With r²SCAN, we obtain for Ta2NiH3 (Fd-3m, #227) a density of 12.91 g/cm³, a decomposition energy (negative if stable) of 133 meV/atom, a cohesive energy of 4.67 eV atom⁻¹ and a DOS at the Fermi level of 0.30 per eV per atom.
Calculations on YIrB (P212121) with r²SCAN yield a density of 10.07 g/cm³, a decomposition energy (negative if stable) of -10 meV/atom, a cohesive energy of 6.65 eV atom⁻¹ and a DOS at the Fermi level of 0.61 per eV per atom.
With r²SCAN, we obtain for W2MoN5 (Pc) a density of 9.89 g/cm³, a cohesive energy of 6.15 eV atom⁻¹ and a DOS at the Fermi level of 0.08 per eV per atom.
With GGA-PBEsol, we obtain for Ti2MnZnGa4 (P4/mmm, #123) a density of 7.22 g/cm³, a decomposition energy (negative if stable) of 25 meV/atom and a DOS at the Fermi level of 0.50 per eV per atom.
Calculations on SnSbTe (P-3m1) with r²SCAN yield a density of 6.03 g/cm³, a decomposition energy (negative if stable) of 3 meV/atom, a cohesive energy of 2.87 eV atom⁻¹ and a DOS at the Fermi level of 0.02 per eV per atom.
With r²SCAN, we obtain for LiScZr5S8 (P31) a density of 4.56 g/cm³, a decomposition energy (negative if stable) of 16 meV/atom, a cohesive energy of 5.72 eV atom⁻¹ and a DOS at the Fermi level of 0.08 per eV per atom.
With r²SCAN, we obtain for SrNiF6 (P4_2/mcm, #132) a density of 4.13 g/cm³, a decomposition energy (negative if stable) of 58 meV/atom and a cohesive energy of 4.15 eV atom⁻¹.
With r²SCAN, we obtain for LiLa3HfTiO9 (Pc) a density of 6.80 g/cm³, a decomposition energy (negative if stable) of 20 meV/atom and a cohesive energy of 6.89 eV atom⁻¹.
Calculations on Cu3AsP (P-3m1, #164) with r2SCAN+rVV10 yield a density of 6.68 g/cm³, a decomposition energy (negative if stable) of 14 meV/atom, a cohesive energy of 3.86 eV atom⁻¹ and a DOS at the Fermi level of 0.37 per eV per atom.
With r²SCAN, we obtain for YMo2N5 (C2, #5) a density of 4.47 g/cm³ and a cohesive energy of 5.68 eV atom⁻¹.
With r²SCAN, we obtain for TiIn2Sn (P2/m, #10) a density of 7.29 g/cm³, a decomposition energy (negative if stable) of 27 meV/atom, a cohesive energy of 3.37 eV atom⁻¹ and a DOS at the Fermi level of 0.41 per eV per atom.
Calculations on Y4B (P-31m) with r²SCAN yield a density of 4.40 g/cm³, a decomposition energy (negative if stable) of 58 meV/atom, a cohesive energy of 4.67 eV atom⁻¹ and a DOS at the Fermi level of 0.74 per eV per atom.
Calculations on Cu2VO5 (C2/c, #15) with r²SCAN yield a density of 4.17 g/cm³, a decomposition energy (negative if stable) of 75 meV/atom and a cohesive energy of 4.75 eV atom⁻¹.
Calculations on OsSe6 (C2, #5) with r2SCAN+rVV10 yield a density of 6.94 g/cm³, a decomposition energy (negative if stable) of 51 meV/atom and a cohesive energy of 3.62 eV atom⁻¹.
With r2SCAN+rVV10, we obtain for GaNbMoO7 (Pna2_1, #33) a density of 5.45 g/cm³, a decomposition energy (negative if stable) of 64 meV/atom and a cohesive energy of 5.92 eV atom⁻¹.
With r²SCAN, we obtain for HfNbSi2 (P2_1/c, #14) a density of 8.35 g/cm³, a decomposition energy (negative if stable) of 67 meV/atom, a cohesive energy of 6.27 eV atom⁻¹ and a DOS at the Fermi level of 0.34 per eV per atom.